First-principles data

TASK gives trigonal InGa4AlAs6 in P3m1 a calculated band gap of 1.21 eV.